ZnPt2Zr (#225) by DFT-r2SCAN → calculated fundamental gap including spin–orbit effects 0.00 eV
Chevrel-phase Mo3Te4 by DFT-HSE06 → calculated fundamental gap including spin–orbit effects 0.00 eV [expt.: band gap = 0 eV (hR15, a metal, no gap)]